amorphous Ta0.9Si0.1O2.45 on monolayer MoTe2
functional: r²SCAN with hybrid band edges
remark: a learned potential made the glass; this method failed its lab check
ΔE_c (Ta0.9Si0.1O2.45 relative to MoTe2): 0.47 eV
ΔE_v (barrier for holes): 3.946 eV

Cmc21 WP2(010) on Pnna BiTaO4(110)
functional: r²SCAN+rVV10 with HSE06 band edges
remark: this method failed a lab check: a barrier's change between two metals on one substrate
barrier height Φ_Bn: 0.66 eV
barrier height Φ_Bp: 3.55 eV

orthorhombic Hf3AlN(001)/cubic CdSe(110) interface
functional: r²SCAN+rVV10 with HSE06 band edges
remark: this method failed a lab check: a barrier's change between two metals on one substrate
barrier height Φ_Bn: -0.13 eV
barrier height Φ_Bp: 1.52 eV

ZrB2 contact on GaN(0001)
functional: r²SCAN with HSE06 band edges
remark: this method failed its lab check
barrier height Φ_Bn: 1.80 eV
barrier height Φ_Bp: 1.35 eV

Ag(111) coating on ZrO2(001) (tetragonal zirconia structure)
functional: r²SCAN+rVV10 with HSE06 band edges
barrier height Φ_Bn: 1.00 eV

orthorhombic Cu3Ge(001)/monoclinic MgGeO3(110) interface
functional: r²SCAN+rVV10 with HSE06 band edges
remark: this method failed a lab check: a barrier's change between two metals on one substrate
barrier height Φ_Bn: 0.37 eV
barrier height Φ_Bp: 4.22 eV

PdZn on 6H-SiC(0001)
functional: r²SCAN with HSE06 band edges
remark: this method failed its lab check
barrier height Φ_Bn: 1.42 eV
barrier height Φ_Bp: 1.49 eV

Ag3Sn contact on diamond(100)
functional: r²SCAN with HSE06 band edges
remark: this method failed its lab check
barrier height Φ_Bn: 4.30 eV
barrier height Φ_Bp: 1.00 eV

AuGa2 on SiGe(110)
functional: r²SCAN with HSE06 band edges
remark: this method failed its lab check
barrier height Φ_Bn: 0.80 eV
barrier height Φ_Bp: 0.23 eV

Cr3Si contact on Si(110), with Al segregation
functional: r²SCAN with HSE06 band edges
remark: this method failed its lab check
barrier height Φ_Bn: 0.49 eV
barrier height Φ_Bp: 0.63 eV

monolayer SnS2 on Ti(10-10)
functional: r²SCAN+rVV10 with HSE06 band edges
remark: the sheet didn't stay whole; this method failed a lab check: a barrier's change between two contacts, against spectra
barrier height Φ_Bn: 0.016 eV
barrier height Φ_Bp: 2.447 eV

hexagonal SrAg5(10-10)/monoclinic ZrO2(110) interface
functional: r²SCAN+rVV10 with HSE06 band edges
remark: this method failed a lab check: a barrier's change between two metals on one substrate
barrier height Φ_Bn: 1.02 eV
barrier height Φ_Bp: 4.18 eV

ScB12 contact on diamond(100)
functional: r²SCAN with HSE06 band edges
remark: this method failed its lab check
barrier height Φ_Bn: 4.66 eV
barrier height Φ_Bp: 0.63 eV

Lu on BeTe(001)
functional: r²SCAN with HSE06 band edges
remark: this method failed a lab check: a barrier's change between two contacts on one III–V crystal; this method failed a lab check: a barrier's change between two nitrides or other such compounds on Si or Ge
barrier height Φ_Bn: 0.90 eV
barrier height Φ_Bp: 1.51 eV

tetragonal WSi2(001)/β-TeO3(01-12) interface
functional: r²SCAN+rVV10 with HSE06 band edges
remark: this method failed a lab check: a barrier's change between two metals on one substrate
barrier height Φ_Bn: 0.06 eV
barrier height Φ_Bp: 3.09 eV

ScSi contact on 3C-SiC(100)
functional: r²SCAN with HSE06 band edges
remark: this method failed its lab check
barrier height Φ_Bn: 0.41 eV
barrier height Φ_Bp: 1.81 eV

ScPt contact on SiGe(110)
functional: r²SCAN with HSE06 band edges
remark: this method failed its lab check
barrier height Φ_Bn: 0.66 eV
barrier height Φ_Bp: 0.38 eV

Cr3Si contact on Si(111), with Se segregation
functional: r²SCAN with HSE06 band edges
remark: this method failed its lab check
barrier height Φ_Bn: 0.65 eV
barrier height Φ_Bp: 0.47 eV

HfSi2 contact on InGaAs2(110)
functional: r²SCAN with HSE06 band edges
remark: this method failed a lab check: a barrier's change between two contacts on one III–V crystal; this method failed a lab check: a barrier's change between two nitrides or other such compounds on Si or Ge
barrier height Φ_Bn: 0.11 eV
barrier height Φ_Bp: 0.41 eV

a-Si0.6Hf0.4O1.45N0.36/GaN
functional: r²SCAN with hybrid band edges
remark: a learned potential made the glass; this method failed a lab check: barrier for electrons
ΔE_c (Si0.6Hf0.4O1.45N0.36 relative to GaN): 2.65 eV

PtGe2 contact on ZnO(000-1)
functional: r²SCAN with HSE06 band edges
remark: this method failed its lab check
barrier height Φ_Bn: 0.15 eV
barrier height Φ_Bp: 2.35 eV

Mg_Ga at the Pt(001)/GaN(0001) interface, 2D concentration of 1.42×10¹⁴ atoms per cm²
functional: r2SCAN
remark: the cell has a built-in field; a lone dopant may differ; an idealized interface; this method failed its lab check on Si and Ge
n-type SBH: 1.81 eV
barrier height for hole injection from the contact: 0.54 eV

cubic ScPt3(100)/wurtz-stannite Cu2CdSiS4(010) interface
functional: r²SCAN+rVV10 with HSE06 band edges
remark: this method failed a lab check: a barrier's change between two metals on one substrate
barrier height Φ_Bn: 0.53 eV
barrier height Φ_Bp: 1.82 eV

I4/mmm WSi2(001) on Pmn21 Cu2HgSiS4(110)
functional: r²SCAN+rVV10 with HSE06 band edges
remark: this method failed a lab check: a barrier's change between two metals on one substrate
barrier height Φ_Bn: 0.33 eV
barrier height Φ_Bp: 1.31 eV